Simulation summary

1. an O vacancy holding one H in amorphous In-Zn oxide (In:Zn = 1:3), mean over sites: HSE06 (relaxed in HSE06) + transition-state theory with r2SCAN prefactors (remark: a learned potential made the glass; not checked against measurements; in r2SCAN it would probably ionise first at some sites) log10 of the hop rate (s⁻¹) for the lowest-barrier jump of metal-bound H to form a hydroxyl, charge state +1, 100 °C -2.2, log10 of the hop rate (s⁻¹) for the lowest-barrier jump of metal-bound H to form a hydroxyl, charge state +1, 250 °C 2.2, log10 of the hop rate (s⁻¹) for the lowest-barrier jump of metal-bound H to form a hydroxyl, charge state +1, 400 °C 4.7
2. an O vacancy holding two H in amorphous In-Ga oxide (In:Ga = 1:5), mean over sites: HSE06 (relaxed in HSE06) + transition-state theory with r2SCAN prefactors (remark: a learned potential made the glass; not checked against measurements) log10 rate constant (s⁻¹) for the lowest-barrier formation of H$_{2}$ from two metal-bound H, q = 0, T = 100 °C -5.9, log10 rate constant (s⁻¹) for the lowest-barrier formation of H$_{2}$ from two metal-bound H, q = 0, T = 250 °C -0.3, log10 rate constant (s⁻¹) for the lowest-barrier formation of H$_{2}$ from two metal-bound H, q = 0, T = 400 °C 2.7
3. oxygen vacancy occupied by two hydrogen atoms in low-density amorphous InGaZnO$_{4}$ (5.24 g/cm³), mean over sites: HISS + transition-state theory with r2SCAN prefactors (remark: a learned potential made the glass; not checked against measurements) log10 of the rate per second for two H on metal sites converting to one H on metal and a hydroxyl, lowest-barrier path, charge 0, at 100 °C -10.3, log10 of the rate per second for two H on metal sites converting to one H on metal and a hydroxyl, lowest-barrier path, charge 0, at 250 °C -3.5, log10 of the rate per second for two H on metal sites converting to one H on metal and a hydroxyl, lowest-barrier path, charge 0, at 400 °C 0.3
4. an O vacancy holding one H in amorphous In-Ga-Zn oxide (In:Ga:Zn = 5:1:3), mean over sites: r2SCAN + transition-state theory (remark: a learned potential made the glass; not checked against measurements; in r2SCAN it would probably ionise first at some sites) log10 hopping rate [s⁻¹], easiest (lowest-E$_{a}$) H hop among metals, charge +1, 100 °C -10.6, log10 hopping rate [s⁻¹], easiest (lowest-E$_{a}$) H hop among metals, charge +1, 250 °C -3.8, log10 hopping rate [s⁻¹], easiest (lowest-E$_{a}$) H hop among metals, charge +1, 400 °C 0.1
5. an O vacancy holding one H in amorphous In-Ga-Zn oxide (In:Ga:Zn = 1:3:2), mean over sites: DD-PBE0 + transition-state theory with r2SCAN prefactors (remark: a learned potential made the glass; not checked against measurements) log10 of the hop rate (s⁻¹) for the lowest-barrier jump of metal-bound H to form a hydroxyl, charge state +1, 100 °C -3.3, log10 of the hop rate (s⁻¹) for the lowest-barrier jump of metal-bound H to form a hydroxyl, charge state +1, 250 °C 1.4, log10 of the hop rate (s⁻¹) for the lowest-barrier jump of metal-bound H to form a hydroxyl, charge state +1, 400 °C 4.1
6. an interstitial H2 molecule in amorphous In-Ga-Zn oxide (In:Ga:Zn = 1:4:1), mean over sites beside voids: r2SCAN + transition-state theory (remark: a learned potential made the glass; not checked against measurements) log10(Γ/s⁻¹) of the minimum-barrier H$_{2}$ → H(metal) + hydroxyl transition, q = 0, T = 100 °C 2.5, log10(Γ/s⁻¹) of the minimum-barrier H$_{2}$ → H(metal) + hydroxyl transition, q = 0, T = 250 °C 5.2, log10(Γ/s⁻¹) of the minimum-barrier H$_{2}$ → H(metal) + hydroxyl transition, q = 0, T = 400 °C 6.7
7. O vacancy with one H inside, in amorphous InGaO (cation ratio In:Ga = 3:1), mean over sites: r2SCAN + transition-state theory (remark: a learned potential made the glass; not checked against measurements; in r2SCAN it would probably ionise first at some sites) log10 of the hop rate (s⁻¹) for the lowest-barrier jump of metal-bound H to form a hydroxyl, charge state +1, 100 °C -1.0, log10 of the hop rate (s⁻¹) for the lowest-barrier jump of metal-bound H to form a hydroxyl, charge state +1, 250 °C 3.0, log10 of the hop rate (s⁻¹) for the lowest-barrier jump of metal-bound H to form a hydroxyl, charge state +1, 400 °C 5.3
8. interstitial H in amorphous Ga-Zn oxide (Ga:Zn = 5:1), mean over sites: HSE06 (relaxed in HSE06) + transition-state theory with r2SCAN prefactors (remark: a learned potential made the glass; not checked against measurements) log10 of the proton hop rate (s⁻¹) to another O, lowest-barrier hop, charge state +1, 100 °C 4.7, log10 of the proton hop rate (s⁻¹) to another O, lowest-barrier hop, charge state +1, 250 °C 7.0, log10 of the proton hop rate (s⁻¹) to another O, lowest-barrier hop, charge state +1, 400 °C 8.4
9. O vacancy occupied by two H in amorphous In-Ga-Zn oxide with In:Ga:Zn = 3:2:1, mean over sites: DD-PBE0 + transition-state theory with r2SCAN prefactors (remark: a learned potential made the glass; not checked against measurements; in r2SCAN it would probably ionise first at some sites; a larger cell would probably lower r2SCAN's barrier at some sites) log10 rate constant (s⁻¹) for the lowest-barrier formation of H$_{2}$ from two metal-bound H, q = 0, T = 100 °C -5.1, log10 rate constant (s⁻¹) for the lowest-barrier formation of H$_{2}$ from two metal-bound H, q = 0, T = 250 °C 0.1, log10 rate constant (s⁻¹) for the lowest-barrier formation of H$_{2}$ from two metal-bound H, q = 0, T = 400 °C 2.9
10. O vacancy binding two H atoms in amorphous In-Ga-O (In:Ga = 2:1), mean over sites: r2SCAN + transition-state theory (remark: a learned potential made the glass; not checked against measurements; only 4 of 8 sites gave a value; in r2SCAN it would probably ionise first at some sites) log10 of the rate per second for two H on metal sites converting to one H on metal and a hydroxyl, lowest-barrier path, charge 0, at 100 °C -3.6, log10 of the rate per second for two H on metal sites converting to one H on metal and a hydroxyl, lowest-barrier path, charge 0, at 250 °C 1.2, log10 of the rate per second for two H on metal sites converting to one H on metal and a hydroxyl, lowest-barrier path, charge 0, at 400 °C 4.0
11. single H$_{2}$ molecule in an interstitial position in amorphous 1:2 Ga-Zn oxide, mean over sites beside voids: DD-PBE0 + transition-state theory with r2SCAN prefactors (remark: a learned potential made the glass; not checked against measurements) log10(Γ/s⁻¹) of the minimum-barrier H$_{2}$ → H(metal) + hydroxyl transition, q = 0, T = 100 °C 5.7, log10(Γ/s⁻¹) of the minimum-barrier H$_{2}$ → H(metal) + hydroxyl transition, q = 0, T = 250 °C 7.4, log10(Γ/s⁻¹) of the minimum-barrier H$_{2}$ → H(metal) + hydroxyl transition, q = 0, T = 400 °C 8.3
12. O vacancy occupied by two H in amorphous In-Ga-Zn oxide with In:Ga:Zn = 3:1:1, mean over sites: HSE06 + transition-state theory with r2SCAN prefactors (remark: a learned potential made the glass; not checked against measurements; a larger cell would probably lower r2SCAN's barrier at most sites) log10 rate constant (s⁻¹) for the lowest-barrier formation of H$_{2}$ from two metal-bound H, q = 0, T = 100 °C -1.4, log10 rate constant (s⁻¹) for the lowest-barrier formation of H$_{2}$ from two metal-bound H, q = 0, T = 250 °C 2.7, log10 rate constant (s⁻¹) for the lowest-barrier formation of H$_{2}$ from two metal-bound H, q = 0, T = 400 °C 5.1
13. O vacancy binding two H atoms in amorphous Ga-Zn-O (Ga:Zn = 2:1), mean over sites: DD-PBE0 + transition-state theory with r2SCAN prefactors (remark: a learned potential made the glass; not checked against measurements) log10 rate constant (s⁻¹) for the lowest-barrier formation of H$_{2}$ from two metal-bound H, q = 0, T = 100 °C -6.1, log10 rate constant (s⁻¹) for the lowest-barrier formation of H$_{2}$ from two metal-bound H, q = 0, T = 250 °C -0.6, log10 rate constant (s⁻¹) for the lowest-barrier formation of H$_{2}$ from two metal-bound H, q = 0, T = 400 °C 2.4
14. interstitial H in amorphous Ga-Zn oxide (Ga:Zn = 1:1), mean over sites: DD-PBE0 + transition-state theory with r2SCAN prefactors (remark: a learned potential made the glass; not checked against measurements; in r2SCAN it would probably ionise first at some sites) log10 hopping rate [s⁻¹], easiest (lowest-E$_{a}$) H hop among metals, charge -1, 100 °C 2.3, log10 hopping rate [s⁻¹], easiest (lowest-E$_{a}$) H hop among metals, charge -1, 250 °C 5.4, log10 hopping rate [s⁻¹], easiest (lowest-E$_{a}$) H hop among metals, charge -1, 400 °C 7.1
15. H_O (one H on an O site) in amorphous In-Ga-Zn oxide with In:Ga:Zn = 3:1:2, mean over sites: HSE06 + transition-state theory with r2SCAN prefactors (remark: a learned potential made the glass; not checked against measurements; in r2SCAN it would probably ionise first at some sites) log10 of the hop rate (s⁻¹) for the lowest-barrier jump of metal-bound H to form a hydroxyl, charge state +1, 100 °C -2.7, log10 of the hop rate (s⁻¹) for the lowest-barrier jump of metal-bound H to form a hydroxyl, charge state +1, 250 °C 1.9, log10 of the hop rate (s⁻¹) for the lowest-barrier jump of metal-bound H to form a hydroxyl, charge state +1, 400 °C 4.4
16. O-site vacancy in amorphous quaternary In–Ga–Zn–O, In:Ga:Zn = 4:1:1, mean over sites: HISS + transition-state theory with r2SCAN prefactors (remark: a learned potential made the glass; not checked against measurements) common logarithm of the vacancy jump frequency in s⁻¹ over the lowest barrier, charge state +2, at 100 °C 4.4, common logarithm of the vacancy jump frequency in s⁻¹ over the lowest barrier, charge state +2, at 250 °C 6.9, common logarithm of the vacancy jump frequency in s⁻¹ over the lowest barrier, charge state +2, at 400 °C 8.3
17. O vacancy with one H inside, in amorphous InZnO (cation ratio In:Zn = 2:1), mean over sites: HISS + transition-state theory with r2SCAN prefactors (remark: a learned potential made the glass; not checked against measurements; in r2SCAN it would probably ionise first at some sites) log10 of the hop rate (s⁻¹) for the lowest-barrier jump of metal-bound H to form a hydroxyl, charge state +1, 100 °C -4.5, log10 of the hop rate (s⁻¹) for the lowest-barrier jump of metal-bound H to form a hydroxyl, charge state +1, 250 °C 0.5, log10 of the hop rate (s⁻¹) for the lowest-barrier jump of metal-bound H to form a hydroxyl, charge state +1, 400 °C 3.3
18. H interstitial in 1:1:2 (In:Ga:Zn) amorphous In-Ga-Zn oxide, mean over sites: HSE06 + transition-state theory with r2SCAN prefactors (remark: a learned potential made the glass; not checked against measurements; in r2SCAN it would probably ionise first at some sites) log10 hopping rate [s⁻¹], easiest (lowest-E$_{a}$) H hop among metals, charge -1, 100 °C 2.5, log10 hopping rate [s⁻¹], easiest (lowest-E$_{a}$) H hop among metals, charge -1, 250 °C 5.6, log10 hopping rate [s⁻¹], easiest (lowest-E$_{a}$) H hop among metals, charge -1, 400 °C 7.3
19. molecular H$_{2}$ trapped interstitially in an amorphous In/Ga/Zn oxide, In:Ga:Zn = 1:1:4, mean over sites beside voids: r2SCAN + transition-state theory (remark: a learned potential made the glass; not checked against measurements) log₁₀(k/s⁻¹) of the lowest-barrier H$_{2}$ migration hop at 100 °C, q = 0 -0.1, log₁₀(k/s⁻¹) of the lowest-barrier H$_{2}$ migration hop at 250 °C, q = 0 3.4, log₁₀(k/s⁻¹) of the lowest-barrier H$_{2}$ migration hop at 400 °C, q = 0 5.4
20. H interstitial in 5:1:6 (In:Ga:Zn) amorphous In-Ga-Zn oxide, mean over sites: r2SCAN + transition-state theory (remark: a learned potential made the glass; not checked against measurements) log10 of the proton hop rate (s⁻¹) to another O, lowest-barrier hop, charge state +1, 100 °C 6.4, log10 of the proton hop rate (s⁻¹) to another O, lowest-barrier hop, charge state +1, 250 °C 8.3, log10 of the proton hop rate (s⁻¹) to another O, lowest-barrier hop, charge state +1, 400 °C 9.3
21. H interstitial in 2:2:1 (In:Ga:Zn) amorphous In-Ga-Zn oxide, mean over sites: DD-PBE0 + transition-state theory with r2SCAN prefactors (remark: a learned potential made the glass; not checked against measurements) log10 of the proton hop rate (s⁻¹) to another O, lowest-barrier hop, charge state +1, 100 °C 4.9, log10 of the proton hop rate (s⁻¹) to another O, lowest-barrier hop, charge state +1, 250 °C 7.1, log10 of the proton hop rate (s⁻¹) to another O, lowest-barrier hop, charge state +1, 400 °C 8.4
22. interstitial H in amorphous In-Ga-Zn oxide (In:Ga:Zn = 2:1:1), mean over sites: DD-PBE0 + transition-state theory with r2SCAN prefactors (remark: a learned potential made the glass; not checked against measurements; in r2SCAN it would probably ionise first at some sites) log10 hopping rate [s⁻¹], easiest (lowest-E$_{a}$) H hop among metals, charge -1, 100 °C 2.3, log10 hopping rate [s⁻¹], easiest (lowest-E$_{a}$) H hop among metals, charge -1, 250 °C 5.4, log10 hopping rate [s⁻¹], easiest (lowest-E$_{a}$) H hop among metals, charge -1, 400 °C 7.2
23. H_O (one H on an O site) in amorphous In-Ga-Zn oxide with In:Ga:Zn = 2:1:2, mean over sites: HISS + transition-state theory with r2SCAN prefactors (remark: a learned potential made the glass; not checked against measurements) log10 hopping rate [s⁻¹], easiest (lowest-E$_{a}$) H hop among metals, charge +1, 100 °C -12.0, log10 hopping rate [s⁻¹], easiest (lowest-E$_{a}$) H hop among metals, charge +1, 250 °C -4.8, log10 hopping rate [s⁻¹], easiest (lowest-E$_{a}$) H hop among metals, charge +1, 400 °C -0.8
24. interstitially incorporated H$_{2}$ molecule in amorphous-phase Ga$_{2}$O$_{3}$, mean over sites beside voids: HISS + transition-state theory with r2SCAN prefactors (remark: a learned potential made the glass; not checked against measurements) log₁₀(k/s⁻¹) of the lowest-barrier H$_{2}$ migration hop at 100 °C, q = 0 -7.8, log₁₀(k/s⁻¹) of the lowest-barrier H$_{2}$ migration hop at 250 °C, q = 0 -2.2, log₁₀(k/s⁻¹) of the lowest-barrier H$_{2}$ migration hop at 400 °C, q = 0 0.9